Relaxed structures from a DFT study of the reaction Nb-O + NH3 → Nb-NH2 + H-O of one molecule with one Nb-O bond in amorphous Nb2O5

They can include metastable forms, forms that only their symmetry keeps from distorting, and reference structures, such as a clean host or a free molecule. Many lattices were held, and may come from another functional. Learned potentials proposed many of the starting structures, and made any amorphous part.

A cell of the film with the gas or its products, at a minimum along the reaction's path (3 H, 1 N, 30 Nb and 75 O atoms), relaxed in r2SCAN+rVV10:
109
Lattice="11.3899 -0.5111 0.0413 -0.4884 11.5831 0.5263 0.0426 0.534 10.9137" pbc="T T T"
O 9.782 0.589 0.105
Nb 0.646 8.499 0.725
O 2.487 4.562 0.814
O 0.944 6.57 0.809
O 10.141 7.098 0.82
O 7.491 7.317 0.808
O 7.01 0.251 0.93
O 3.322 2.192 0.886
O -0.092 3.838 1.091
O 8.588 4.851 1.129
O 4.832 6.297 1.124
Nb 10.408 5.079 1.15
Nb 6.611 5.545 1.162
Nb 1.6 2.988 1.449
Nb 2.926 6.311 1.377
O 2.614 8.319 1.45
Nb 8.678 -0.024 1.626
O 6.052 3.76 1.623
O 4.861 9.582 1.612
O 8.907 9.785 1.774
O 0.269 9.064 2.517
O 5.312 1.275 2.608
O 0.841 1.349 2.653
Nb 5.206 11.032 2.791
H 2.338 11.166 2.824
O 9.001 1.213 2.94
O 10.711 5.364 3.001
O 6.902 5.919 3.06
O 2.711 6.024 3.119
O 1.999 3.554 3.184
Nb 5.572 3.005 3.307
O 8.926 7.691 3.331
O 3.104 10.846 3.323
H 3.92 8.328 3.48
O 7.011 10.454 3.456
O 4.71 4.695 3.712
Nb 10.441 8.489 3.98
O 7.165 2.928 4.175
Nb 0.452 0.652 4.303
H 2.672 7.698 4.364
N 3.508 8.289 4.412
O 10.107 10.302 4.366
Nb 7.587 6.813 4.515
O 3.928 2.581 4.579
Nb 3.029 4.445 4.554
O 6.019 8.193 4.585
O 10.003 3.419 4.695
O 4.963 10.556 4.681
Nb 8.804 1.968 4.906
Nb 10.838 5.134 4.944
O 1.229 5.219 5.038
O 1.195 10.547 5.037
O 7.672 0.288 5.091
O 11.092 7.198 5.125
O 8.84 5.71 5.212
O 10.412 0.915 5.256
Nb 2.978 10.174 5.304
Nb 6.834 10.08 5.503
O 1.696 1.391 5.599
O 8.287 8.572 5.631
O 3.8 5.982 5.797
Nb 4.806 7.616 6.003
O 6.501 6.481 6.218
Nb 3.391 1.716 6.396
O 2.938 3.779 6.545
O 3.447 11.517 6.541
O 8.177 2.427 6.635
O 5.361 2.214 6.661
O 3.115 8.669 6.725
O 5.593 9.419 6.83
O 10.766 4.997 6.967
O 10.445 9.268 7.24
O 7.878 10.235 7.405
Nb 8.721 8.395 7.588
O 5.512 4.506 7.766
Nb 3.596 5.141 7.791
Nb 6.648 2.577 7.864
O 8.674 6.456 7.884
O 4.763 6.837 8.001
O 1.557 10.093 8.024
O 2.123 6.405 8.065
O 6.921 0.658 8.222
O 3.132 1.601 8.261
Nb 6.68 6.055 8.294
Nb 9.746 4.701 8.443
O 11.388 0.081 8.45
O 7.82 4.208 8.463
O 7.006 8.14 8.538
Nb 2.223 8.233 8.518
O 10.378 2.872 8.792
Nb -0.111 10.267 8.848
Nb 6.48 10.361 8.806
O 3.328 4.078 9.264
O 9.419 8.797 9.354
O 0.548 8.42 9.493
O 4.717 10.115 9.477
O 5.59 2.556 9.594
Nb 11.089 1.44 9.715
O 10.412 5.429 9.944
Nb 3.829 2.247 10.026
O 3.236 8.19 10.026
O 6.555 5.88 10.113
O 7.51 10.226 10.305
O 1.265 2.376 10.521
O 4.145 0.434 10.679
O 1.774 10.4 10.684
O 10.795 9.89 10.936
Nb 3.641 10.112 11.05
Nb 8.85 9.06 11.289

A cell of the film after the reaction (3 H, 1 N, 30 Nb and 75 O atoms), relaxed in r2SCAN+rVV10:
109
Lattice="11.3899 -0.5111 0.0413 -0.4884 11.5831 0.5263 0.0426 0.534 10.9137" pbc="T T T"
O 9.765 0.591 0.094
Nb 0.645 8.5 0.727
O 2.485 4.562 0.812
O 0.943 6.571 0.809
O 10.14 7.099 0.819
O 7.491 7.317 0.808
O 6.999 0.254 0.93
O 3.322 2.194 0.882
O -0.094 3.838 1.093
O 8.588 4.851 1.13
Nb 10.406 5.079 1.148
O 4.832 6.294 1.121
Nb 6.61 5.546 1.161
Nb 1.599 2.988 1.447
Nb 2.925 6.311 1.376
O 2.612 8.319 1.453
Nb 8.67 -0.022 1.622
O 6.055 3.757 1.62
O 4.862 9.577 1.615
O 8.905 9.789 1.772
O 0.266 9.063 2.519
O 5.297 1.274 2.607
O 0.85 1.345 2.652
Nb 5.201 11.031 2.79
H 2.347 11.216 2.845
O 9.002 1.214 2.933
O 10.712 5.367 3
O 6.901 5.917 3.061
O 2.712 6.024 3.118
O 1.998 3.554 3.183
Nb 5.57 3.003 3.302
O 8.921 7.692 3.328
O 3.103 10.832 3.316
H 3.916 8.328 3.482
O 7.008 10.456 3.454
O 4.707 4.692 3.707
Nb 10.436 8.487 3.98
O 7.163 2.922 4.171
Nb 0.454 0.652 4.303
H 2.669 7.698 4.368
N 3.507 8.288 4.415
O 10.112 10.3 4.371
Nb 7.586 6.811 4.515
O 3.926 2.581 4.581
Nb 3.027 4.446 4.553
O 6.019 8.193 4.587
O 10.003 3.42 4.693
O 4.963 10.556 4.682
Nb 8.803 1.968 4.903
Nb 10.837 5.134 4.94
O 1.23 5.221 5.037
O 1.202 10.554 5.044
O 7.678 0.285 5.088
O 11.091 7.199 5.124
O 8.841 5.711 5.21
O 10.413 0.918 5.252
Nb 2.983 10.173 5.306
Nb 6.835 10.078 5.503
O 1.696 1.394 5.601
O 8.289 8.571 5.63
O 3.805 5.979 5.796
Nb 4.806 7.613 6.004
O 6.503 6.479 6.218
Nb 3.391 1.718 6.394
O 2.937 3.78 6.546
O 3.447 11.517 6.545
O 8.178 2.425 6.631
O 5.363 2.218 6.66
O 3.119 8.668 6.728
O 5.594 9.422 6.832
O 10.768 5 6.966
O 10.449 9.266 7.241
O 7.879 10.233 7.406
Nb 8.724 8.396 7.587
O 5.513 4.507 7.769
Nb 3.598 5.14 7.793
Nb 6.65 2.577 7.862
O 8.677 6.457 7.884
O 4.765 6.838 8.002
O 1.56 10.092 8.027
O 2.125 6.404 8.065
O 6.917 0.655 8.217
O 3.136 1.602 8.262
Nb 6.683 6.055 8.294
O 11.389 0.08 8.45
Nb 9.749 4.701 8.441
O 7.823 4.208 8.458
O 7.007 8.137 8.538
Nb 2.224 8.232 8.521
O 10.382 2.873 8.787
Nb -0.108 10.267 8.849
Nb 6.476 10.358 8.804
O 3.33 4.076 9.265
O 9.419 8.8 9.354
O 0.548 8.42 9.494
O 4.715 10.111 9.479
O 5.596 2.554 9.594
Nb 11.084 1.438 9.715
O 10.414 5.428 9.943
Nb 3.835 2.245 10.025
O 3.236 8.186 10.031
O 6.56 5.878 10.114
O 7.506 10.223 10.304
O 1.256 2.372 10.528
O 4.148 0.433 10.683
O 1.774 10.399 10.684
O 10.794 9.892 10.937
Nb 3.64 10.111 11.054
Nb 8.85 9.062 11.289

A cell of the film with the gas or its products, at a minimum along the reaction's path (3 H, 1 N, 30 Nb and 75 O atoms), relaxed in r2SCAN+rVV10:
109
Lattice="11.51 -0.0138 0.5725 -0.0095 10.7479 0.6406 0.5719 0.6494 11.3502" pbc="T T T"
O 5.255 1.57 0.543
Nb 3.238 1.676 0.478
O 10.114 1.395 0.749
O 5.463 5.482 0.748
Nb 2.442 6.584 0.872
O 10.547 5.289 1.001
Nb 5.742 3.293 1.103
O 3.79 3.407 1.118
Nb 10.147 7.194 1.082
O 7.511 2.615 1.542
O 4.036 7.697 1.459
O 0.774 6.979 1.738
O 1.99 1.32 1.83
O 8.227 10.594 1.978
Nb 8.998 1.693 2.253
O 3.158 5.677 2.351
O 6.416 7.579 2.546
Nb 6.738 9.562 2.595
O 5.845 4.525 2.807
Nb 4.985 6.368 2.752
O 9.534 3.408 2.949
O 9.922 7.563 2.987
O 0.905 9.477 3.131
O 10.826 0.976 3.19
Nb 0.928 0.642 3.287
O 5.426 2.208 3.389
Nb 0.208 7.851 3.426
O 5.549 10.452 3.623
O 8.217 5.859 3.787
O 8.385 1.04 3.917
O 3.026 0.439 4.097
O 4.268 7.794 4.073
O 7.92 9.041 4.103
Nb 4.714 0.716 4.533
O 0.917 2.179 4.486
Nb 9.186 4.347 4.495
Nb 5.656 3.748 4.641
O 1.386 7.03 4.57
O 10.926 4.89 4.711
O 5.069 5.647 4.709
Nb 8.519 7.449 4.782
O 7.44 3.318 4.982
O 4.234 2.602 5.36
O 10.269 8.122 5.411
O 1.798 4.565 5.497
O 0.462 10.305 5.593
O 6.62 0.399 5.699
Nb 8.342 1.23 5.832
O 9.763 2.856 5.804
O 6.802 7.437 5.778
Nb 4.923 7.475 5.762
O 4.752 9.453 5.988
Nb 11.678 3.508 6.118
H 2.132 1.539 6.156
O 8.851 5.911 6.231
Nb 1.439 6.197 6.373
O 5.633 4.068 6.724
H 0.979 0.613 6.834
O 4.51 0.781 6.805
O 3.376 6.637 6.752
O 0.597 7.841 6.832
N 1.889 1.029 7.006
O 9.438 10.635 7.008
O 11.172 5.39 7.236
O 0.383 2.969 7.266
Nb 4.601 2.71 7.407
Nb 10.966 9.304 7.356
O 7.79 1.939 7.572
H 2.55 11.015 7.732
Nb 5.571 9.865 7.792
O 2.94 3.314 7.9
O 5.069 7.966 7.923
Nb 9.393 5.896 8.058
O 9.527 7.989 8.229
O 7.324 9.546 8.328
O 1.726 5.952 8.423
O 8.636 4.25 8.462
Nb 3.421 6.857 8.845
O 2.561 8.614 8.787
Nb 1.5 2.318 8.858
O 5.597 2.401 8.996
O 11.61 9.84 9.008
O 4.827 5.553 9.078
Nb 7.483 2.878 9.18
O 7.769 6.577 9.207
O 1.901 0.547 9.492
O 4.941 10.157 9.55
O 11.154 1.409 9.629
O 10.514 5.87 9.66
Nb 8.306 8.629 9.697
O 0.641 3.774 9.871
Nb 1.384 9.483 9.997
Nb 0.493 5.587 10.123
Nb 6.137 6.362 10.242
O 8.461 1.909 10.329
O 2.87 2.718 10.321
O 8.994 10.18 10.377
O 6.813 4.384 10.536
O 4.376 7.542 10.494
O 6.656 8.276 10.587
O 2.449 6.071 10.779
Nb 10.051 0.718 10.859
O 11.985 7.744 10.895
O 2.658 9.061 11.399
Nb 4.888 9.682 11.39
O 9.186 7.849 11.501
O 11.181 9.842 11.941
O 4.032 11.16 12.035
O 6.482 10.244 12.212

A cell of the film after the reaction (3 H, 1 N, 30 Nb and 75 O atoms), relaxed in r2SCAN+rVV10:
109
Lattice="11.51 -0.0138 0.5725 -0.0095 10.7479 0.6406 0.5719 0.6494 11.3502" pbc="T T T"
Nb 3.281 1.623 0.316
O 5.328 5.372 0.675
O 9.907 1.44 0.828
Nb 2.372 6.686 0.81
Nb 5.758 3.364 1.023
O 10.446 5.412 1.065
Nb 10.086 7.314 1.092
O 4.017 7.725 1.417
O 1.787 1.214 1.498
O 3.981 2.984 1.541
O 7.223 2.347 1.694
O 0.715 7.043 1.71
O 8.232 10.36 2.035
O 3.094 5.618 2.157
O 6.484 7.369 2.347
Nb 8.788 1.436 2.407
Nb 6.723 9.273 2.494
Nb 4.896 6.259 2.697
O 5.828 4.432 2.884
Nb 0.89 0.553 3.031
O 9.312 3.189 3.048
O 9.876 7.586 3.022
O 10.653 0.7 3.148
O 1.024 9.369 3.157
O 5.495 10.317 3.39
Nb 0.197 7.793 3.465
O 2.981 0.302 3.733
O 8.308 5.742 3.772
O 5.236 2.043 3.977
O 4.482 7.64 4.002
O 8.167 0.943 4.11
O 0.902 2.177 4.117
O 7.751 8.905 4.186
Nb 4.655 0.289 4.329
O 4.498 5.455 4.531
Nb 9.051 4.186 4.566
O 1.25 6.824 4.578
Nb 5.499 3.775 4.845
O 10.83 4.675 4.771
Nb 8.568 7.369 4.751
O 7.326 3.385 5.298
O 1.692 4.492 5.393
O 10.254 8.175 5.385
O 6.805 7.039 5.614
O 0.497 10.368 5.555
Nb 4.99 7.02 5.797
O 5.019 9.058 5.84
O 9.714 2.649 5.88
O 4.128 3.058 5.934
Nb 11.746 3.307 5.942
O 6.329 0.432 5.957
Nb 8.265 1.198 6.075
O 8.948 5.951 6.263
Nb 1.291 6.041 6.481
O 5.474 4.979 6.625
O 0.536 7.806 6.683
O 3.191 6.575 6.832
H 2.963 10.338 6.845
O 3.799 10.835 6.888
O 0.728 2.448 7.005
H 3.209 1.454 7.124
O 9.395 10.567 7.064
Nb 11.05 9.372 7.318
O 11.152 5.096 7.426
Nb 4.231 3.86 7.707
Nb 5.53 9.69 7.662
O 7.81 1.762 7.823
O 2.391 4.231 7.93
O 5.063 7.743 7.911
N 3.297 1.939 8.02
Nb 9.31 5.784 8.11
O 7.271 9.348 8.219
O 9.622 7.976 8.324
O 8.533 4.146 8.455
O 1.386 6.35 8.526
H 3.812 1.308 8.632
O 5.597 2.917 8.622
Nb 1.419 2.549 8.775
O 2.573 8.743 8.796
Nb 3.214 7.013 8.851
O 7.659 6.588 9.009
O 11.743 9.936 8.966
O 4.651 5.475 9.133
Nb 7.32 2.883 9.348
O 4.925 10.172 9.409
O 1.738 0.73 9.543
O 11.038 1.683 9.647
Nb 8.368 8.649 9.636
O 10.302 5.839 9.791
O 0.669 3.905 9.962
Nb 6.082 6.381 10.117
Nb 1.284 9.697 10.05
O 9.041 10.226 10.214
O 3.046 3.03 10.269
O 8.329 1.833 10.479
O 7.011 4.593 10.505
O 4.335 7.584 10.455
O 6.622 8.238 10.536
Nb 11.871 5.703 10.744
O 2.388 6.17 10.736
Nb 9.974 0.867 10.831
O 11.931 7.857 10.957
O 5.857 2.544 11.152
O 2.666 9.19 11.347
Nb 4.947 9.602 11.253
O 9.122 7.955 11.503
O 11.161 9.962 11.921
O 4.163 11.202 11.853
O 6.524 10.202 12.098

A cell of the film with the gas or its products, at a minimum along the reaction's path (3 H, 1 N, 30 Nb and 75 O atoms), relaxed in r2SCAN+rVV10:
109
Lattice="11.51 -0.0138 0.5725 -0.0095 10.7479 0.6406 0.5719 0.6494 11.3502" pbc="T T T"
O 5.203 1.644 0.43
Nb 3.175 1.743 0.385
O 10.018 1.483 0.714
O 5.422 5.501 0.698
Nb 2.382 6.724 0.758
O 10.496 5.425 0.979
Nb 10.12 7.356 1.029
Nb 5.723 3.319 1.064
O 3.744 3.462 1.054
O 4.029 7.769 1.37
O 7.482 2.628 1.474
O 1.872 1.442 1.719
O 0.732 7.097 1.678
O 8.269 10.564 1.907
Nb 8.973 1.751 2.238
O 3.113 5.811 2.233
O 6.431 7.57 2.385
Nb 6.762 9.502 2.411
H 3.281 3.684 2.743
Nb 4.96 6.404 2.666
O 5.803 4.557 2.752
O 9.886 7.674 2.942
O 9.456 3.443 2.969
O 10.744 0.945 3.143
O 0.929 9.517 3.092
Nb 0.891 0.672 3.188
O 5.373 2.192 3.195
Nb 0.16 7.914 3.381
O 5.488 10.391 3.352
O 8.197 5.947 3.748
N 3.294 3.767 3.766
O 2.994 0.504 3.882
O 8.249 1.063 3.889
H 2.724 4.574 4.001
O 4.261 7.835 3.96
O 7.838 9.083 4.041
H 2.799 2.963 4.146
Nb 4.738 0.613 4.219
O 0.826 2.246 4.352
Nb 9.023 4.392 4.511
O 1.27 6.99 4.523
Nb 5.431 3.746 4.571
O 5.095 5.732 4.634
O 10.805 4.837 4.766
Nb 8.462 7.529 4.764
O 7.308 3.38 4.914
O 4.488 2.233 5.399
O 10.215 8.216 5.357
O 0.438 10.37 5.532
O 1.632 4.55 5.583
O 6.417 0.414 5.652
Nb 4.859 7.476 5.682
Nb 8.202 1.278 5.779
O 9.623 2.832 5.82
O 6.747 7.519 5.753
O 4.642 9.476 5.846
Nb 11.551 3.434 6.09
O 8.788 5.968 6.201
Nb 1.298 6.231 6.374
O 5.296 4.108 6.583
O 3.261 6.658 6.643
O 0.429 7.855 6.79
O 9.334 10.697 6.955
O 4.236 0.681 7.109
O 0.404 2.685 7.16
O 11.07 5.299 7.309
Nb 10.906 9.435 7.29
Nb 4.475 2.619 7.383
O 7.575 2.012 7.486
O 2.764 3.161 7.74
Nb 5.394 9.938 7.678
O 4.947 7.994 7.796
Nb 9.325 5.944 8.03
O 9.436 8.07 8.152
O 7.177 9.624 8.29
O 8.567 4.288 8.424
O 1.669 5.987 8.38
O 2.517 8.646 8.685
Nb 3.393 6.872 8.756
Nb 1.327 2.469 8.894
O 11.577 9.957 8.927
O 5.484 2.53 8.986
O 4.784 5.586 8.995
Nb 7.386 2.934 9.142
O 7.702 6.637 9.139
O 1.914 0.669 9.165
Nb 8.204 8.719 9.579
O 4.961 10.071 9.557
O 11.078 1.517 9.668
O 10.423 6.015 9.661
Nb 1.381 9.59 9.815
O 0.522 3.887 9.905
Nb 6.09 6.401 10.199
O 8.364 1.93 10.26
O 2.794 2.846 10.259
O 8.986 10.246 10.251
O 4.331 7.565 10.408
O 6.789 4.442 10.481
O 6.627 8.279 10.573
Nb 11.917 5.724 10.683
O 2.381 6.146 10.733
Nb 9.949 0.744 10.826
O 11.967 7.861 10.83
O 2.634 9.182 11.293
Nb 4.865 9.762 11.345
O 9.156 8.002 11.479
O 11.178 9.96 11.872
O 3.998 11.254 12.005
O 6.527 10.345 12.055

A cell of the film with the gas or its products, at a minimum along the reaction's path (3 H, 1 N, 30 Nb and 75 O atoms), relaxed in r2SCAN+rVV10:
109
Lattice="11.51 -0.0138 0.5725 -0.0095 10.7479 0.6406 0.5719 0.6494 11.3502" pbc="T T T"
O 5.293 1.692 0.367
Nb 3.266 1.752 0.371
O 10.034 1.558 0.72
O 5.474 5.546 0.699
Nb 2.368 6.784 0.85
Nb 5.755 3.389 1.022
O 10.613 5.525 1.037
Nb 10.217 7.434 1.093
O 3.811 3.442 1.155
O 4.019 7.812 1.422
O 7.5 2.719 1.547
O 2.025 1.422 1.753
O 0.8 7.156 1.768
O 8.256 10.639 1.958
Nb 9.005 1.832 2.272
O 3.141 5.757 2.259
H 0.531 3.588 2.425
O 6.38 7.617 2.569
Nb 6.757 9.597 2.566
Nb 4.938 6.398 2.727
O 1.075 9.552 2.693
O 5.809 4.561 2.781
H 2.093 3.307 2.867
O 9.576 3.479 3.021
O 10.008 7.854 3.005
Nb 0.975 0.485 3.06
O 10.885 1.049 3.078
N 1.217 3.735 3.172
H 1.393 4.74 3.223
O 5.446 2.202 3.372
O 5.547 10.486 3.556
O 8.361 5.912 3.715
O 3.01 0.359 3.923
O 8.396 1.065 3.902
O 4.162 7.768 4.053
Nb 11.656 8.162 4.13
O 7.887 9.091 4.104
Nb 4.651 0.696 4.477
O 1.212 6.984 4.501
Nb 5.631 3.721 4.606
Nb 9.15 4.394 4.628
O 5.035 5.644 4.685
O 0.845 1.553 4.755
Nb 8.418 7.471 4.782
O 10.889 4.821 4.946
O 7.441 3.333 4.983
O 0.304 9.694 4.967
O 4.146 2.575 5.259
Nb 0.307 3.214 5.289
O 10.091 7.974 5.529
O 1.779 4.497 5.61
O 6.557 0.495 5.726
Nb 4.849 7.455 5.735
Nb 8.364 1.229 5.811
O 9.81 2.743 5.768
O 6.746 7.406 5.768
O 4.778 9.446 5.893
O 8.71 5.791 6.239
Nb 1.35 6.169 6.321
O 4.302 0.694 6.694
O 5.55 3.965 6.658
O 3.304 6.656 6.724
O 0.712 7.941 6.833
O 9.515 10.644 6.896
O 0.488 2.847 7.142
Nb 4.484 2.59 7.311
Nb 10.966 9.266 7.323
O 11.112 5.531 7.37
O 7.853 1.944 7.577
Nb 5.538 9.884 7.719
O 2.867 3.247 7.821
O 5.046 7.993 7.856
Nb 9.323 5.879 8.052
O 9.623 8.066 8.244
O 7.322 9.552 8.256
O 1.669 6.004 8.415
O 8.646 4.237 8.507
O 2.575 8.689 8.69
Nb 3.376 6.906 8.826
O 11.691 10.062 8.8
O 5.54 2.351 8.884
Nb 1.326 2.559 8.862
O 4.789 5.622 9.041
O 1.943 0.743 9.089
Nb 7.404 2.869 9.149
O 7.741 6.677 9.126
O 4.988 10.216 9.486
O 11.08 1.59 9.664
Nb 8.321 8.726 9.657
O 10.349 5.969 9.774
Nb 1.437 9.661 9.813
O 0.574 3.943 9.948
Nb 6.112 6.455 10.188
O 8.357 1.927 10.335
O 2.822 2.862 10.303
O 9.032 10.284 10.271
O 6.779 4.476 10.446
O 4.399 7.645 10.427
O 6.69 8.354 10.573
Nb 11.914 5.789 10.67
O 2.41 6.276 10.737
O 11.946 7.948 10.787
Nb 9.993 0.816 10.874
O 2.658 9.234 11.259
Nb 4.928 9.751 11.335
O 9.225 8.057 11.568
O 11.239 10.044 11.877
O 4.067 11.257 11.943
O 6.512 10.309 12.171

A cell of the film with the gas or its products, at a minimum along the reaction's path (3 H, 1 N, 30 Nb and 75 O atoms), relaxed in r2SCAN+rVV10:
109
Lattice="11.51 -0.0138 0.5725 -0.0095 10.7479 0.6406 0.5719 0.6494 11.3502" pbc="T T T"
Nb 3.277 1.597 0.28
Nb 2.268 6.713 0.626
O 5.383 5.423 0.695
O 9.986 1.423 0.77
Nb 5.799 3.371 0.968
O 10.489 5.408 0.962
Nb 10.122 7.353 1.008
O 3.985 3.03 1.435
O 3.943 7.68 1.372
O 7.35 2.461 1.459
O 1.869 1.311 1.582
O 0.684 7.111 1.639
O 3.02 5.594 1.857
O 8.181 10.511 1.925
Nb 8.881 1.615 2.337
Nb 6.627 9.424 2.535
O 5.975 4.476 2.749
Nb 4.806 6.102 2.682
O 6.12 7.555 2.718
O 9.28 3.388 2.937
O 9.877 7.721 2.877
O 0.866 9.503 3.035
Nb 0.902 0.686 3.083
O 10.706 0.957 3.138
H 3.266 3.972 3.203
O 5.397 10.382 3.432
O 5.575 2.028 3.527
O 2.927 0.315 3.813
O 8.256 5.992 3.77
N 3.768 4.581 3.858
Nb 11.618 7.899 3.918
O 8.238 1.007 3.977
O 7.86 9.07 4.032
O 3.85 7.417 4.088
H 2.859 7.393 4.17
O 0.938 2.238 4.251
Nb 4.571 0.547 4.433
Nb 9.012 4.384 4.495
O 1.286 7.015 4.473
Nb 5.468 3.6 4.602
H 3.077 4.851 4.566
O 10.838 4.772 4.701
O 5.589 5.836 4.812
Nb 8.415 7.537 4.859
O 7.418 3.385 5.059
O 4.002 2.357 5.219
O 10.202 8.189 5.37
O 1.661 4.565 5.496
O 0.405 10.378 5.47
O 9.72 2.785 5.788
Nb 4.984 7.327 5.793
O 4.786 9.306 5.771
O 6.373 0.572 5.85
Nb 8.224 1.342 5.946
Nb 11.626 3.401 5.983
O 6.904 7.692 6.008
O 8.782 5.864 6.212
Nb 1.201 6.195 6.389
O 4.047 0.452 6.636
O 5.345 3.82 6.581
O 3.3 6.566 6.663
O 0.481 7.876 6.739
O 9.333 10.669 6.989
O 0.427 2.679 7.121
Nb 4.328 2.37 7.209
Nb 10.901 9.451 7.231
O 11.058 5.276 7.27
O 7.815 1.939 7.674
Nb 5.433 9.822 7.681
O 2.769 3.128 7.777
O 5.032 7.85 7.811
Nb 9.195 5.793 8.052
O 9.491 8.063 8.202
O 1.605 5.914 8.329
O 7.185 9.599 8.311
O 8.414 4.21 8.453
O 5.484 2.069 8.66
Nb 3.343 6.782 8.726
O 2.511 8.548 8.658
Nb 1.267 2.441 8.858
O 11.62 9.957 8.879
O 4.789 5.522 9.017
O 7.646 6.666 9.032
O 1.943 0.659 9.1
Nb 7.181 2.808 9.329
O 4.832 10.053 9.443
O 10.362 5.898 9.642
Nb 8.291 8.714 9.577
O 11.058 1.501 9.69
Nb 1.372 9.582 9.752
O 0.553 3.846 9.947
Nb 6.079 6.412 10.142
O 0.488 7.832 10.243
O 9.002 10.249 10.241
O 8.375 1.917 10.309
O 2.851 2.833 10.269
O 6.921 4.571 10.439
O 4.326 7.542 10.37
O 6.597 8.276 10.547
O 2.387 6.098 10.576
Nb 11.866 5.681 10.657
Nb 9.935 0.742 10.91
O 5.856 2.522 11.092
O 2.673 9.218 11.219
Nb 4.917 9.576 11.291
O 9.146 7.969 11.441
O 11.204 9.927 11.823
O 4.139 11.168 11.968
O 6.509 10.209 12.099

A cell of the film after the reaction (3 H, 1 N, 30 Nb and 75 O atoms), relaxed in r2SCAN+rVV10:
109
Lattice="11.51 -0.0138 0.5725 -0.0095 10.7479 0.6406 0.5719 0.6494 11.3502" pbc="T T T"
Nb 3.27 1.596 0.293
Nb 2.259 6.71 0.644
O 5.411 5.422 0.695
O 9.97 1.429 0.776
Nb 5.799 3.361 0.962
O 10.481 5.405 0.974
Nb 10.112 7.349 1.026
O 3.989 3.028 1.439
O 3.923 7.703 1.418
O 7.35 2.451 1.464
O 1.871 1.301 1.601
O 0.676 7.091 1.658
O 3.066 5.566 1.811
O 8.189 10.489 1.943
Nb 8.884 1.619 2.349
Nb 6.636 9.409 2.52
O 6.186 7.534 2.604
O 5.972 4.468 2.748
Nb 4.823 6.116 2.664
O 9.87 7.732 2.89
O 9.284 3.379 2.957
Nb 0.9 0.652 3.093
O 10.706 0.899 3.13
O 0.943 9.46 3.097
H 3.19 4.028 3.253
O 5.369 10.317 3.439
O 5.577 2.008 3.52
O 2.935 0.282 3.826
O 8.26 5.992 3.791
H 3.561 8.34 3.767
N 3.752 4.626 3.866
Nb 11.615 7.875 3.941
O 8.24 1.002 3.992
O 3.915 7.489 4.076
O 7.809 9.046 4.069
O 0.918 2.209 4.259
Nb 4.58 0.543 4.441
Nb 9.002 4.379 4.52
O 1.175 6.92 4.493
Nb 5.454 3.6 4.575
H 3.115 4.948 4.597
O 10.83 4.737 4.721
O 5.551 5.881 4.765
Nb 8.409 7.531 4.891
O 7.39 3.396 5.06
O 3.993 2.359 5.199
O 10.182 8.197 5.39
O 1.662 4.52 5.536
O 0.399 10.373 5.495
O 6.37 0.544 5.84
O 9.694 2.77 5.808
Nb 4.986 7.333 5.826
O 4.76 9.295 5.799
Nb 8.227 1.319 5.955
Nb 11.624 3.375 5.998
O 6.895 7.661 6.062
O 8.779 5.847 6.226
Nb 1.205 6.179 6.381
O 4.052 0.474 6.641
O 5.306 3.859 6.55
O 3.304 6.558 6.683
O 0.488 7.87 6.756
O 9.329 10.655 7.009
O 0.414 2.647 7.134
Nb 4.311 2.402 7.197
O 11.056 5.266 7.287
Nb 10.905 9.431 7.252
O 7.788 1.925 7.68
Nb 5.423 9.832 7.705
O 2.75 3.138 7.784
O 5.023 7.867 7.852
Nb 9.199 5.781 8.069
O 9.483 8.055 8.211
O 1.596 5.922 8.346
O 7.176 9.606 8.33
O 8.419 4.196 8.468
O 5.459 2.111 8.653
Nb 3.327 6.79 8.745
O 2.503 8.555 8.678
Nb 1.262 2.438 8.872
O 11.615 9.954 8.902
O 4.775 5.528 9.03
O 7.643 6.66 9.042
O 1.936 0.66 9.126
Nb 7.176 2.798 9.331
O 4.819 10.079 9.463
Nb 8.286 8.709 9.588
O 11.053 1.497 9.707
O 10.352 5.899 9.661
Nb 1.358 9.584 9.776
O 0.545 3.845 9.956
Nb 6.072 6.414 10.144
O 9.005 10.243 10.247
O 8.363 1.9 10.317
O 2.845 2.837 10.283
O 6.902 4.56 10.431
O 4.321 7.545 10.4
O 2.377 6.103 10.591
O 6.591 8.28 10.555
Nb 11.861 5.681 10.668
O 11.988 7.818 10.834
Nb 9.926 0.739 10.917
O 5.854 2.506 11.1
O 2.665 9.214 11.238
Nb 4.909 9.579 11.302
O 9.14 7.969 11.451
O 11.199 9.925 11.84
O 4.122 11.164 11.986
O 6.497 10.236 12.088
